When the (011) surface of HfZrNbAl (Amm2) is calculated with r²SCAN, the surface energy σ is 1.88 J/m².